Rb2Li2ThO4 [C2/m], +2.25% biaxial strain in the (010) plane, other dimensions held | r²SCAN+D3(BJ)-ATM | calculated smallest direct gap 4.147 eV
Ba2Zn2AsSbF2 [P4mm] | hybrid DFT (HSE06) | calculated smallest direct gap 0.558 eV